First-principles data

formula & space group & theory & calculated smallest direct gap [eV] \\
\hline
Cu₂SiS₂Te & Imm2, orthorhombic & TASK & 1.436 \\